GGA-PBEsol run on VSi3C4 in P3m1 finished: density of states N(E) averaged over approximately EF ± 0.4 eV = 0.265 states/eV per atom, DOS spin polarization near EF = 5.94 %, largest atomic spin magnetic moment = 0.373 μ_B